With r2SCAN + T-matrix and Boltzmann transport, we obtain for P on the O site in indium gallium zinc oxide [R3m, no. 160] (direction-averaged, ordered crystal model, O site in a 3 Ga/1 Zn coordination shell, off-centre relaxation of P, defect charge q = +1, N_def = 1×10^20 cm^-3, phonon-electron scattering omitted) (remark: this method missed its lab check on dopants that give free carriers; the defect's scattering is probably a little low; the real, disordered material conducts heat much less well) a 300 K lattice thermal conductivity with phonon MFPs boundary-limited to 20 nm of 4.63 W m⁻¹ K⁻¹, a 300 K lattice thermal conductivity with phonon MFPs boundary-limited to 100 nm of 7.58 W m⁻¹ K⁻¹ and a 300 K lattice thermal conductivity with phonon MFPs boundary-limited to 1000 nm of 12.6 W m⁻¹ K⁻¹. With rev-vdW-DF2//r2SCAN+rVV10, we obtain for the reaction RuCl2(PMe3)* + PMe3(g) → RuCl2(PMe3)2* at the added Ru atom (originally bonded to 3 Ru) on Ru(0001) carrying one adatom (surface area of 1.57 nm² per cell) (remark: not checked against measurements; a state may be metastable; its electronic state is in doubt) an energy change on ligand uptake of -1.72 eV. With r2SCAN+rVV10//PBE0-D3(BJ), we obtain for the gas-phase reaction CH3C(CH2)NH2 → CH2C(CH2)NH2 + H (remark: not checked against measurements) a heat of reaction, ΔH, at 298 K of 351.8 kJ mol⁻¹. Calculations on the gas-phase reaction SbH2Cl → SbH2 + Cl with a collision-limit estimate on CCSD(T)//PBE0-D3(BJ) (remark: not checked against measurements) yield an upper limit of log10 k∞ (k∞ in s⁻¹) at 200 °C of -17.7, an upper limit of log10 k∞ (k∞ in s⁻¹) at 300 °C of -11.8 and an upper limit of log10 k∞ (k∞ in s⁻¹) at 400 °C of -7.7.